Simulation summary

Compound  Case  Functional  Remark  Result
InGaZnO₄ (amorphous, low density, 5.53 g/cm³)  O atom (bonded to 3 In and 1 Ga; 3.39 Å from the defect) at interstitial H (charge -1; as a hydroxyl; nearest metals In at 2.6 Å, In at 2.7 Å, In at 2.9 Å, Ga at 3.1 Å and In at 3.3 Å)  r²SCAN  such values missed their lab check; a learned potential made the glass; metals trap two of the electrons, and in HSE06 such forms are almost never as stable as charge +1  ¹⁷O quadrupole coupling C_Q (eQV_zz/h) 3.26 MHz; quadrupole asymmetry parameter η 0.47
amorphous phase of In-Ga-Zn-O with 5:1:6 cation stoichiometry  O atom (bonded to 1 In, 1 Ga and 1 Zn; to 2 In, 1 Ga and 1 Zn without the defect; 2.18 Å from the defect) at interstitial H (charge -1; as a hydroxyl; nearest metals Zn at 2.4 Å, In at 2.6 Å, In at 2.8 Å, In at 2.9 Å and In at 3.1 Å)  LAK on r2SCAN geometries  such values missed their lab check; a learned potential made the glass; metals trap two of the electrons, and in HSE06 such forms are almost never as stable as charge +1; includes a lasting rearrangement of the glass  ¹⁷O quadrupole coupling C_Q (eQV_zz/h) -1.92 MHz
amorphous In-Zn-O with In:Zn = 2:1  O atom (bonded to 4 In; 3.72 Å from the defect) at interstitial H (charge -1; as H on metal; nearest metals In at 1.8 Å, In at 1.9 Å, Zn at 2.9 Å, In at 3.0 Å and Zn at 3.4 Å)  HSE06 on r2SCAN geometries  such values missed their lab check; a learned potential made the glass; usually not the lowest form at this charge  ¹⁷O quadrupole coupling C_Q (eQV_zz/h) -2.71 MHz
non-crystalline Ga₂O₃  O atom (bonded to 3 Ga at 1.83 to 1.96 Å), quenched structure 3, no defects  r2SCAN with semicore states  such values missed their lab check; a learned potential made the glass  ¹⁷O quadrupole coupling C_Q (eQV_zz/h) 5.72 MHz